DFT results

| crystal | symmetry | theory | calculated band gap [eV] |
|---|---|---|---|
| CoPdZn₂N | P4/mmm | DFT-PBEsol | 0.0 |